- CuAu-ordered AlAs₂Ga (space group P4̄m2), (110) in-plane biaxial strain of +3%: HSE06 calculated band gap 1.28 eV
- rhombohedral HgSSeZn (space group R3m), (0001) in-plane biaxial strain of -1%: Stillinger-Weber (force field) elastic strain energy 1.809 meV per atom, average in-plane stress (tensile positive) -1.203 GPa